DFT results

1. NiCu2Al (space group P4/mmm): SevenNet-l3i5 (machine-learned potential) Voigt–Reuss–Hill shear modulus 47.25 GPa, Young's modulus (Voigt–Reuss–Hill average) 128.4 GPa, C11 179.2 GPa, C12 145.3 GPa, C13 128.3 GPa, C33 202.6 GPa
2. K₃ScH₂F₄ (space group C2/m): PET-MAD-S 1.6 (machine-learned potential) Voigt–Reuss–Hill shear modulus 11.79 GPa, Young's modulus (Voigt–Reuss–Hill average) 31.07 GPa, ω_max(Γ) of the simulation cell 1262 cm⁻¹, polycrystalline Poisson's ratio ν (Hill average) 0.317, polycrystalline P-wave velocity 4.401 km s⁻¹, speed of sound (shear waves, polycrystal) 2.276 km s⁻¹
3. Pt₂NiCu₃ (space group C2/m): EAM (force field) Voigt–Reuss–Hill shear modulus 53.57 GPa, Young's modulus (Voigt–Reuss–Hill average) 145.9 GPa, polycrystalline Poisson's ratio ν (Hill average) 0.362, polycrystalline P-wave velocity 4.111 km s⁻¹, speed of sound (shear waves, polycrystal) 1.911 km s⁻¹, ΘD (elastic) 279.4 K
4. Sr2PdO4 (space group Pbam): DFT (PBEsol) Voigt–Reuss–Hill shear modulus 48.77 GPa, Young's modulus (Voigt–Reuss–Hill average) 126.4 GPa, polycrystalline Poisson's ratio ν (Hill average) 0.296, polycrystalline P-wave velocity 5.345 km s⁻¹, speed of sound (shear waves, polycrystal) 2.877 km s⁻¹
5. Mn₃RuIn₄Sn₄ (space group P4): MACE-MPA-0 (machine-learned potential) Voigt–Reuss–Hill shear modulus 34.09 GPa, Young's modulus (Voigt–Reuss–Hill average) 85.49 GPa, ω_max(Γ) of the simulation cell 188.5 cm⁻¹, ΔE_mix vs. P4/mbm RuInSn and P4/mbm MnInSn -16.85 meV/atom, polycrystalline Poisson's ratio ν (Hill average) 0.254, polycrystalline P-wave velocity 3.568 km s⁻¹
6. MnPtSe₂S₂ (space group P2/m): r2SCAN+rVV10 (remark: not the ground state) Voigt–Reuss–Hill shear modulus 24.79 GPa, Young's modulus (Voigt–Reuss–Hill average) 61.98 GPa, highest spin moment of any atom 3.287 μB, polycrystalline Poisson's ratio ν (Hill average) 0.250
7. ScAuIn (space group P-6m2): MACE-MPA-0 (machine-learned potential) Voigt–Reuss–Hill shear modulus 35.74 GPa, Young's modulus (Voigt–Reuss–Hill average) 94.52 GPa, C11 177.0 GPa, C12 110.9 GPa, C13 38.32 GPa, C33 117.1 GPa
8. FeCoPt₃Ni₄ (space group Cm): PET-OMat-S (machine-learned potential) Voigt–Reuss–Hill shear modulus 88.20 GPa, Young's modulus (Voigt–Reuss–Hill average) 212.3 GPa, ω_max(Γ) of the simulation cell 239.8 cm⁻¹, ΔE_mix vs. C2/m Co₂Pt₃Ni₄ and C2/m Fe₂Pt₃Ni₄ -5.583 meV/atom, polycrystalline Poisson's ratio ν (Hill average) 0.204, polycrystalline P-wave velocity 4.168 km s⁻¹
9. TiFeSi (space group Pnma): MACE-MPA-0 (machine-learned potential) Voigt–Reuss–Hill shear modulus 77.86 GPa, Young's modulus (Voigt–Reuss–Hill average) 201.7 GPa, polycrystalline Poisson's ratio ν (Hill average) 0.295, polycrystalline P-wave velocity 6.973 km s⁻¹, speed of sound (shear waves, polycrystal) 3.759 km s⁻¹, ΘD (elastic) 528.1 K
10. Sc₅MoN₆ (space group C2/m): PET-OMat-S (machine-learned potential) Voigt–Reuss–Hill shear modulus 159.4 GPa, Young's modulus (Voigt–Reuss–Hill average) 381.7 GPa, polycrystalline Poisson's ratio ν (Hill average) 0.198, polycrystalline P-wave velocity 9.150 km s⁻¹, speed of sound (shear waves, polycrystal) 5.617 km s⁻¹, ΘD (elastic) 827.7 K
11. MnFe₅Ni (space group R3m): MEAM (force field) Voigt–Reuss–Hill shear modulus 47.82 GPa, Young's modulus (Voigt–Reuss–Hill average) 131.1 GPa, C11 260.7 GPa, C12 134.8 GPa, C13 113.9 GPa, C33 271.8 GPa
12. Ti₂Ag₃AuGa₂ (space group P4mm): MACE-MPA-0 (machine-learned potential) Voigt–Reuss–Hill shear modulus 22.76 GPa, Young's modulus (Voigt–Reuss–Hill average) 62.85 GPa, ω_max(Γ) of the simulation cell 197.2 cm⁻¹, ΔE_mix vs. P4/mmm TiAu₂Ga and P4/mmm TiAg₂Ga -9.612 meV/atom, polycrystalline Poisson's ratio ν (Hill average) 0.381, polycrystalline P-wave velocity 3.590 km s⁻¹
13. ordered BaS₀.₈Te₀.₂ (space group I4/m): PET-OMAD-S (machine-learned potential) Voigt–Reuss–Hill shear modulus 22.66 GPa, Young's modulus (Voigt–Reuss–Hill average) 57.35 GPa, C11 86.10 GPa, C12 23.62 GPa, C13 13.72 GPa, C33 92.31 GPa
14. Mg₄Ag₃Ge (space group R-3m): SevenNet-l3i5 (machine-learned potential) Voigt–Reuss–Hill shear modulus 9.17 GPa, Young's modulus (Voigt–Reuss–Hill average) 26.25 GPa, C11 85.78 GPa, C12 56.80 GPa, C13 50.45 GPa, C33 87.23 GPa
15. YNi₂Ge (space group P6₃/mmc): MACE-MPA-0 (machine-learned potential) Voigt–Reuss–Hill shear modulus 59.16 GPa, Young's modulus (Voigt–Reuss–Hill average) 148.2 GPa, C11 216.3 GPa, C12 82.72 GPa, C13 46.87 GPa, C33 142.0 GPa
16. PtTeCl₂ (space group P-1): r2SCAN+rVV10 Voigt–Reuss–Hill shear modulus 14.76 GPa, Young's modulus (Voigt–Reuss–Hill average) 37.78 GPa, polycrystalline Poisson's ratio ν (Hill average) 0.280